PBE predicts that the (110) surface of MoNiSi [F-43m] (7.9 Å film) has a mean nearest-neighbour (NN) spacing of 2.384 Å, a film thickness measured between the outermost atomic centers of 5.957 Å and a closest atom–atom distance of 2.329 Å. PBEsol gives ZrSc2N3 [#71] a crystallographic density Dx of 5.432 g cm⁻³, a mean nearest-neighbour (NN) spacing of 2.245 Å, a unit-cell edge length a of 3.183 Å, a length of lattice vector b of 4.492 Å, a cell parameter along the c axis of 9.543 Å and an average nearest-neighbor distance around Zr (CN = 6) of 2.245 Å.